Within r2SCAN meta-GGA, a Si vacancy neighboring S at the O position in quartz (SiO2) (No. 154) (net charge 0 e) is found to have a Bader effective charge of an individual O atom at a distance of 1.5 Å from the defect center of -1.38 e, a Bader effective charge of an individual O atom at a distance of 1.8 Å from the defect center of -1.37 e, a Bader effective charge of an individual Si atom at a distance of 2.0 Å from the defect center of 3.13 e, a Bader effective charge of an individual O atom at a distance of 2.0 Å from the defect center of -1.59 e, a Bader effective charge of an individual O atom at a distance of 2.8 Å from the defect center of -1.60 e and a Bader effective charge of an individual O atom at a distance of 3.0 Å from the defect center of -1.61 e.
ScOsB2 (Pnma) (r2SCAN structure, axes b < a < c) was studied in PBEsol + Boltzmann transport with a constant relaxation time (remark: the same calculation in r2SCAN missed its lab check on Hall coefficients for a constant mean free path), where its weak-field ordinary Hall coefficient at 295 K with the magnetic field along the a axis equals -16.9 ×10⁻¹⁰ m³/C, its low-field Hall coefficient R0 for H ∥ b at T = 295 K equals -0.045 ×10⁻¹⁰ m³/C, its initial slope dρ_H/dB of the ordinary Hall resistivity at 295 K for B ∥ c (negative if electron-like) equals 0.377 ×10⁻¹⁰ m³/C and its directionally averaged low-field Hall coefficient R0 at T = 295 K equals -5.51 ×10⁻¹⁰ m³/C.
Within harmonic transition-state theory on RPBE//rev-vdW-DF2, the reaction cyclo[CH2CH2CH2CH2CH]* → cyclo[CH2CH2CH2CHCH]* + H* on Rh(111) (remark: the saddle is mainly another motion than the bond's breaking) is found to have a log10 of the forward rate coefficient in s⁻¹ at 200 °C of 9.8, a log10 of the forward rate coefficient in s⁻¹ at 300 °C of 10.3, a log10 of the forward rate coefficient in s⁻¹ at 400 °C of 10.6 and a log10 kb (s⁻¹ per site, unit coverages) at 300 °C of 6.9.
Within rev-vdW-DF2, AlCl adsorbed on Ru(0001) (1.02 nm² of surface per periodic cell) (remark: at best metastable in rev-vdW-DF2; lies above a mixture of thinner and denser layers in rev-vdW-DF2) is found to have a work function at a coverage of 10.8 per nm² of 5.37 eV and an average QTAIM (Bader) charge per adsorbate at 10.8 nm⁻² of 1.04 e.
Within DD-PBE0, the Cl_O defect in amorphous InGaZnO4 with a low mass density of 5.24 g cm⁻³ (4-fold O site, pre-defect distances 1.86/1.90 Å to Ga and 2.03/2.27 Å to Zn) (remark: a learned potential made the glass; not checked against measurements; one site in one model; the ion has left its site, so it's more like an interstitial near a neutral vacancy; a lower form of another sort isn't counted) is found to have a transition level (+1/-1) below Ec of 0.27 eV.
Within B2GP-PLYP-D3(BJ)//ωB97X-D3(BJ), the F⁻ + PdF2⁺ ion-pair channel of gas-phase PdF3 under electron impact (remark: not checked against measurements; a ground state's spin is unsure) is found to have a thermochemical threshold at 0 K of 9.92 eV.
The O atom (of those within 4 Å) whose 1s level changes most at an O vacancy holding one H (charge +1) in amorphous In-Ga-Zn-O (In:Ga:Zn = 2:1:2) was studied in LAK ΔSCF on r²SCAN geometries (remark: not checked against measurements; a learned potential made the glass; some sites include a lasting rearrangement of the glass), where its dispersion (1 s.d.) of oxygen 1s core-level shifts among 12 sites equals 0.36 eV.
Within r²SCAN on r²SCAN+rVV10 geometries, a C atom (bonded to 3 H and O) of intact adsorbed SiMe3(OMe) on (2×2) phase of fcc-site O on Ir(111) at 1/4 ML coverage (coverage 0.98 × 10¹⁴ cm⁻²) (remark: a bond of the surface opens) is found to have a C Bader charge (ground state) of 0.41 e, a Bader charge on core-ionised C, counting the hole's positive charge of -0.59 e and a change in adsorbate Bader electron population from the ground state to the core-hole state (overestimates electron transfer) of 0.34.
La-doped wurtzite AlN (8.33% of cations replaced), dopants in full columns along [0001] (relaxed lattice, Al44La4N48 simulation cell, single ferroelectric domain) was studied in DFT-LDA (remark: not checked against measurements), where its piezoelectric constant e33 equals 1.18 C/m², its piezoelectric constant e31 equals -0.57 C/m², its piezoelectric constant e15 equals -0.55 C/m² and its e31,eff of a substrate-clamped thin film equals -0.89 C/m².
A C atom (in C2H5; bonded to 3 H and C) of reacted ZnEt2 (split into C2H5Zn (on Ni and Si) and C2H5 (on Si)) on clean NiSi(010) (Pnma setting, b the shortest axis) (coverage 0.44 × 10¹⁴ cm⁻²) was studied in PBEsol ΔSCF on r²SCAN+rVV10 geometries (remark: not checked against measurements; the thin slab distorts; the surface is metastable, as it has a lower form; other products may be lower), where its binding-energy shift of the C 1s XPS peak, vacuum-referenced by adding the adsorbate-free surface's work function, relative to C attached to 3 H and one C in gas-phase ZnEt2 equals -1.40 eV.
the bimolecular surface reaction of Al(CH3)2 and MoO2I2 adsorbates to Al(CH3)2I and MoO2I adsorbates on the (321) face of molybdenum was studied in optB88-vdW//rev-vdW-DF2 (remark: the same calculation in rev-vdW-DF2 missed its lab check; the barrier may be too low, as DFT didn't follow the whole path; only an estimate, as no saddle converged; the top lies below the separated reactants or products), where its activation energy Ea (reference: reactants adsorbed separately) equals 0.14 eV.
The band of the Ge-H stretch of GeH bonded to three Si (one mode per cell) at the reacting site before the step Si-H* + MoO2Cl2 → Si-MoO2Cl* + HCl on Si0.5Ge0.5(100)-(2×1):H (one H bonded to each dimer atom) (cell covering 1.2 square nanometres) was studied in DFT (PBEsol) (remark: one random arrangement of the alloy), where its mean bond length ⟨r⟩ of the stretching bonds equals 1.547 Å.
Within optB88-vdW//r²SCAN+rVV10, the reaction [C2H6N]* + AlMe3 → Me* + [C2H6N]AlMe2 (AlMe3 = trimethylaluminium) at a full inhibitor layer of bis(dimethylamino)dimethylsilane (bound by SiMe2(NMe2)2 → SiC4H12N* + C2H6N*; 1.3 per nm²) on bare W(110) (1.48 nm² cell) (remark: not checked against measurements; from a constrained structure, not a true saddle) is found to have an ETS relative to the separated reactants of -0.52 eV.
the H⁻ + AsO2⁺ ion-pair channel of gas-phase AsO2H under electron impact was studied in PBE0-D3(BJ)//ωB97X-D3(BJ) (remark: not checked against measurements), where its thermochemical threshold at 0 K equals 12.47 eV.
Within r²SCAN+rVV10, Ag/1H-WS2 monolayer with one upper-face S monovacancy (one Ag atom, no substrate) (saddle-point geometry for through-sheet diffusion) is found to have an out-of-plane position relative to the sheet center plane of -1.10 Å, a q_Bader(Ag) of 0.04 e, a Hirshfeld-partitioned spin magnetization on Ag of 0.03 μ_B, a total spin magnetic moment of 1 μ_B, a r_min(Ag–S) of 2.28 Å and a r_min(Ag–W) of 2.47 Å.
Within DFT-LDA, Pca2₁ HfO2 with Al on 6.25% and Ta on 6.25% of the cation sites (zero pressure, single Hf28Al2Ta2O64 SQS realization, uniform (no nucleation or domain walls) switching via Pbcm with through-plane O displacement past the cations) (remark: the same calculation in r2SCAN+rVV10 missed its lab check; real films switch at far lower fields) is found to have an intrinsic coercive field from the maximum slope of the switching path, forward of 17.0 MV/cm and an intrinsic coercive field from the maximum slope of the switching path, backward of 16.4 MV/cm.
The reaction W(CO)6 → W(CO)5* + CO on amorphous Al2O3 surface with an OH density of 7.2 nm⁻² (cell footprint 1.11 nm²) was studied in r²SCAN+rVV10 (remark: not checked against measurements; one patch of a glass that a learned potential made; other bonds change too; the slab has a lower form), where its reaction energy from the separated reactants to the adsorbed products equals -0.11 eV, its ΔE, separated reactants → separated products equals 0.13 eV and its desorption energy of the gaseous by-product equals 0.25 eV.
NbRhP (No. 62) (crystal structure from r2SCAN, cell edges b, a, c in order of increasing length) was studied in r2SCAN meta-GGA, where its Fermi velocity averaged over the Fermi surface equals 3.09 ×10⁵ m/s.
Cl2 adsorption on Si(100)-2×1 with a single H on each atom of every dimer (coverage 0.85 per nm², reacted: split into 2 × Cl (on Si), 1 Cl-Cl bond opened) was studied in r²SCAN+rVV10 (remark: not checked against measurements; other products may be lower), where its adsorption energy with surface reaction, referenced to the gas-phase molecule (exothermic negative) equals -3.66 eV.
Within LAK on r²SCAN geometries, an O atom (bonded to 1 In and 3 Zn; 3.91 Å from the defect) at interstitial H (charge +1; as a hydroxyl; nearest metals Zn at 2.5 Å, Zn at 2.5 Å, Zn at 2.5 Å, Zn at 2.6 Å and Zn at 2.7 Å) in non-crystalline In-Zn oxide of metal composition In:Zn = 1:5 (remark: such values missed their lab check; a learned potential made the glass) is found to have a ¹⁷O quadrupole coupling C_Q (eQV_zz/h) of 2.59 MHz.
anti-aligned bilayer PtS2 under interlayer sliding (initial stacking AbC AcB, final stacking AbC BaC) (strain: +4% biaxial, stacking order: bottom → top, anions: uppercase) was studied in DFT-LDA (remark: the same calculation in r2SCAN+rVV10 missed its lab check), where its shear soliton width (Frenkel-Kontorova model) equals 2.93 nm.
Within r²SCAN+rVV10, the etch step (*Ge)2(*GeH)GeF + H2O(g) → (*Ge)(*GeH)GeF(OH) + *GeH (H2O breaking the Ge-Ge back bond) on (100) germanium with a 2×1 dimer reconstruction and every dimer atom singly H-terminated (computational cell spanning 1.28 nm² in the surface plane) is found to have a ZPE correction to the activation energy from the adsorbed state of -0.12 eV, a vibrational zero-point correction to the saddle-point energy relative to the infinitely separated reactants of -0.07 eV, a ΔZPE_ads (before reaction) of 0.06 eV and a zero-point energy difference, product minus isolated reactants of -0.01 eV.
Within r²SCAN+rVV10, the reaction Zr* + 4 F* + 3 CH4(g) → Zr vacancy + ZrF(CH3)3(g) + 3 HF(g) at a top Zr atom (originally bonded to 6 F) on β-ZrF4 (-111) surface (simulation cell with a 1.80 nm² cross-section parallel to the surface) (remark: this method missed its lab check on which materials etch) is found to have an energy of the overall reaction per atom removed of 10.18 eV.
Within optB86b-vdW, bilayer MoSe2 (0° twist, halfway between AbA BcB and AbA CaC) (strain: +1% biaxial, stacking order: bottom → top, anions: uppercase) (remark: not checked against measurements; sensitive to the choice of valence shells) is found to have a total energy minus that of the AbA BcB stacking sequence of 17.61 meV per unit cell and a vertical separation between the closest atomic planes of neighboring layers of 3.269 Å.
Ca-substituted polar orthorhombic Hf0.5Zr0.5O2 with Ca on 3.12% of cation sites and 1.56% of the O sites vacant to compensate it (zero pressure, single Zr16Hf15CaO63 SQS realization, uniform (no nucleation or domain walls) switching via Pbcm with through-plane O displacement past the cations) was studied in r²SCAN+rVV10, where its mean anion shift relative to the cation sublattice equals 0.701 Å and its effective charge of an anion over its travel equals -2.01 e.
Within ωB97M-V/C-PCM//B3LYP-D4 with no outer waters, the aqueous equilibrium [Ru(C2H3N3)(H2O)5]³⁺ + C2H3N3 ⇌ [Ru(C2H3N3)2(H2O)4]³⁺ + H2O (ligand, in any protonation state: 1,2,4-triazole) (remark: the same calculation in ωB97M-V/SMD missed its lab check) is found to have a log10 of the stability constant at 25 °C of 12.3.
Within r2SCAN meta-GGA, polar orthorhombic (Pca21) Hf0.5Zr0.5O2 ((001) film at +1% biaxial strain, one quasi-random Hf16Zr16O64 cell, uniform polarization reversal with oxygen crossing the cation planes, through Pbcm) (remark: the same calculation in r2SCAN+rVV10 missed its lab check; real films switch at far lower fields) is found to have an intrinsic coercive field from the maximum slope of the switching path, forward of 16.5 MV/cm and an intrinsic coercive field from the maximum slope of the switching path, backward of 16.5 MV/cm.
Within RPBE, AlN (P63mc) (wurtzite structure, in shear on (0001) along [2-1-10], other stresses relaxed) (remark: not checked against measurements) is found to have an engineering shear strain γm corresponding to the stress maximum of 26.3 %.
A full inhibitor layer of butanethiol (bound by BuSH + OH* → C4H9S* + H2O) on amorphous RuO2 film on Ru(0001) bearing 3.8 OH/nm² (model of the native oxide on Ru) (3.8 molecules per nm² in a 1.57 nm² surface cell) was studied in r²SCAN+rVV10 (remark: its electronic state is in doubt; one patch of a glass that a learned potential made; sensitive to the site), where its maximum pinhole diameter after loss of the most weakly bound molecule equals 3.0 Å, its surface coverage θ from the molecules' van der Waals radii equals 0.94, its diameter of the largest gap in the layer equals 1.3 Å and its mean molecular height above the surface, measured to the topmost atom equals 4.7 Å.
An O atom (of a hydroxyl; neighbours Zn at 2.03 Å (which has 4 O), Zn at 2.05 Å (5 O), In at 2.26 Å (5 O); H at 0.979 Å; 0.98 Å from the defect) at interstitial H (charge +1; as a hydroxyl; nearest metals Zn at 2.3 Å, Zn at 2.4 Å, Zn at 2.4 Å, In at 2.5 Å and Ga at 3.0 Å) in amorphous In-Ga-Zn-O (In:Ga:Zn = 4:2:3) was studied in r2SCAN meta-GGA (remark: such values missed their lab check; a learned potential made the glass), where its ¹⁷O quadrupole coupling C_Q (eQV_zz/h) equals -5.24 MHz and its EFG tensor asymmetry equals 0.32.
Ta impurity in TiAl3 (No. 139) (element-rich limits at μi = μi(pure element) or where a vacancy formation energy reaches zero, other compounds neglected) was studied in PBEsol on r²SCAN geometries (remark: the same calculation in r2SCAN missed its lab check; this route is in doubt), where its equilibrium activation energy for diffusion by the Al vacancy mechanism, relative to its most stable site (Ti-rich limit) equals 2.98 eV and its activation energy for Al-vacancy-mediated diffusion at equilibrium under Al-rich conditions, referenced to the most stable site equals 5.61 eV.
The reaction BuPO3H2 → O2P(OH)Bu* + H* (by O-H scission; BuPO3H2 = butylphosphonic acid) on amorphous TiO2 surface with an OH density of 4.1 nm⁻² (cell footprint 1.46 nm²) was studied in r²SCAN+rVV10 (remark: this method missed its lab check on barriers; one patch of a glass that a learned potential made), where its barrier height measured from the adsorbed state equals 0.32 eV and its ETS relative to the separated reactants equals -1.88 eV.